Simulation summary

## PtNiSi2 in Pmc21
r²SCAN+rVV10+SOC results
electronic density of states near the Fermi level (within about 0.2 eV): 0.231 states/eV per atom

## AlGa2AsSb2 in No. 119, (100) facet, film thickness 10.7 Å
PBE+D3(BJ) results
electronic density of states near the Fermi level (within about 0.2 eV): 0.392 states/eV per atom

## B20-type MnGe, (001) facet, film thickness 7.1 Å
DFT (PBE) results
average nearest-neighbor distance: 2.451 Å
extent of the slab's atomic coordinates along the surface normal: 5.764 Å
smallest interatomic separation: 2.418 Å

## ordered Ti0.5Zr0.5N in No. 123, neutral interstitial oxygen, periodic cell with 32 atoms
r2SCAN meta-GGA results
electronic density of states near the Fermi level (within about 0.4 eV): 0.397 states/eV per atom

## hafnium niobium vanadium oxide HfNb2VO8 in No. 47
PBE+U results
electronic density of states near the Fermi level (within about 0.4 eV): 0.233 states/eV per atom
spin polarisation near the Fermi level: 15.05 %
largest on-site spin moment: 1.843 μB

## ordered Hg0.125Zn0.875Te in No. 6
PET-OMat-S (machine-learned potential) results
incompressibility: 40 GPa

## AlB2P2As in No. 156, (11-20) facet, film thickness 3.5 Å
r²SCAN+D3(BJ) results
remark: doubtful: it includes the strain energy of another functional's geometry
surface energy γ: 0.88 J m-2

## CoNiSi4 in C2/m, (100) surface, 12.4 Å film
optB88-vdW results
electron work function: 4.98 eV